compound; method; remark; result
I-43d Cu15Si4(110) on R-3c GaF3(10-14); r²SCAN+rVV10 with HSE06 band edges; this method failed a lab check: a barrier's change between two metals on one substrate; "electron barrier height 0.997 eV; hole barrier height 6.76 eV"
Ta(110) coating on ZrO2(210) (polar orthorhombic hafnia type); r²SCAN+rVV10 with HSE06 band edges; -; electron barrier height 1.25 eV
1L-PtSe2/Ga(010) interface; r²SCAN+rVV10 with HSE06 band edges; this method failed a lab check: a barrier's change between two contacts, against spectra; "electron barrier height 0.881 eV; hole barrier height 0.861 eV"
Fm-3m LaN(100) covered by Pm-3n Nb3Te(100); r²SCAN+rVV10 with HSE06 band edges; this method failed a lab check: a barrier's change between two metals on one substrate; "electron barrier height -0.385 eV; hole barrier height 1.03 eV"
I4/mmm TiAl3(112) on R-3c LaAlO3(10-14); r²SCAN+rVV10 with HSE06 band edges; this method failed a lab check: a barrier's change between two metals on one substrate; "electron barrier height 0.865 eV; hole barrier height 4.38 eV"
F-43m ZnTe(110) covered by Pm-3m ZrRu(100); r²SCAN+rVV10 with HSE06 band edges; this method failed a lab check: a barrier's change between two metals on one substrate; "electron barrier height 1.52 eV; hole barrier height 0.519 eV"
Pnnm OsAs2(010) covered by P63/mmc Ti2GaN(0001); r²SCAN+rVV10 with HSE06 band edges; this method failed a lab check: a barrier's change between two metals on one substrate; "electron barrier height 0.0880 eV; hole barrier height 1.17 eV"
1L-α-In2Se3 (octahedral In down)/HfN(100) interface; r²SCAN+rVV10 with HSE06 band edges; "the sheet didn't stay whole; this method failed a lab check: a barrier's change between two contacts, against spectra"; "electron barrier height -0.562 eV; hole barrier height 2.10 eV"
Mo on AlP(110); r²SCAN with HSE06 band edges; "this method failed a lab check: a barrier's change between two contacts on one III–V crystal; this method failed a lab check: a barrier's change between two nitrides or other such compounds on Si or Ge"; "electron barrier height 0.547 eV; hole barrier height 1.71 eV"
P-3m1 SrZn2As2(0001) covered by P63/mmc Ti(0001), coincidence cell 2; r²SCAN+rVV10 with HSE06 band edges; this method failed a lab check: a barrier's change between two metals on one substrate; "electron barrier height 0.147 eV; hole barrier height 0.941 eV"
P21/c HfO2(111) covered by Cmcm ScSi(001), coincidence cell 2; r²SCAN+rVV10 with HSE06 band edges; this method failed a lab check: a barrier's change between two metals on one substrate; "electron barrier height 0.949 eV; hole barrier height 4.72 eV"
F-43m InAs(110) covered by I4/mcm Ta5Si3(110); r²SCAN+rVV10 with HSE06 band edges; this method failed a lab check: a barrier's change between two metals on one substrate; "electron barrier height -0.478 eV; hole barrier height 0.769 eV"
Pd(111) coating on rock salt-structured MgO(110); r²SCAN+rVV10 with HSE06 band edges; -; electron barrier height 3.53 eV
Pm-3m RuAl(100) on Pbam PbZrO3(001); r²SCAN+rVV10 with HSE06 band edges; this method failed a lab check: a barrier's change between two metals on one substrate; "electron barrier height 1.55 eV; hole barrier height 1.99 eV"
Fm-3m MnS(100) covered by Im-3m Ta(100); r²SCAN+rVV10 with HSE06 band edges; this method failed a lab check: a barrier's change between two metals on one substrate; "electron barrier height 1.19 eV; hole barrier height 1.63 eV"
I-42d SiO2(110) covered by Im-3m Ta(110), coincidence cell 4; r²SCAN+rVV10 with HSE06 band edges; this method failed a lab check: a barrier's change between two metals on one substrate; "electron barrier height 2.97 eV; hole barrier height 4.85 eV"